Calculated properties

Crystal & Symmetry & System & Method & C$_{11}$ [GPa] & C$_{12}$ [GPa] & C$_{13}$ [GPa] & C$_{33}$ [GPa] & C$_{44}$ [GPa] & Hill-averaged Poisson ratio \\
\hline
Ga$_{2}$ZnIr$_{2}$Co$_{2}$Fe & #123 & 2 + 2 superlattice & DFT (PBEsol) & 378.7 & 122.2 & 179.8 & 320.3 & 129.4 & 0.307 \\